DFT results

Crystal; Space group; Case; Method; Remark; Result
orthorhombic ZrSi₂; Cmcm; oxygen displaced off-center from the silicon lattice site, 4c Si position, closest atom Si at 2.39 Å; LAK + defect scattering theory; not checked against measurements; direction-averaged residual resistivity per atomic percent in the dilute limit 52.0 μΩ cm per at.%
reaction between adsorbed Si₃H₈ and one chlorine adatom yielding surface-bound SiH₃SiH₂SiH₂ and HCl on the Si-terminated (011) face of PtSi (axes chosen so that b < a < c); -; -; RPBE//rev-vdW-DF2; not checked against measurements; ΔE_r (each adsorbed species calculated separately) 0.58 eV